Computed values

| Compound | Symmetry | System | Theory | net spin magnetization integrated over the cell [μ_B] | Largest local magnetic moment (spin contribution) [μ_B] |
|---|---|---|---|---|---|
| 2H-MoSe2 | P63/mmc | Sn substituting for Mo, 1 in 8 | MS0 | 2 | 0.486 |